Calculated properties

[DFT (r2SCAN)] cubic HfRh3B (space group #221), (100) surface plane: surface energy = 2.28 J/m²